Computed values

GaAl3P4 [P-43m], Bi on Ga's site, an ordered alloy by hybrid DFT (HSE06) => nearest-neighbour Bi–P distance, charge state +2 2.56 Å, bismuth displacement from the lattice site in the +2 charge state 0.00 Å, nearest-neighbour Bi–P distance, charge state +1 2.64 Å, bismuth displacement from the lattice site in the +1 charge state 0.00 Å
ordered In0.5Al0.5P [P-4m2, No. 115], Bi dopant on an In site by DD-RSH-CAM => nearest-neighbour Bi–P distance, charge state +2 2.58 Å, bismuth displacement from the lattice site in the +2 charge state 0.02 Å, nearest-neighbour Bi–P distance, charge state +1 2.66 Å, bismuth displacement from the lattice site in the +1 charge state 0.01 Å, nearest-neighbour Bi–P distance, charge state 0 2.72 Å, bismuth displacement from the lattice site in the 0 charge state 0.01 Å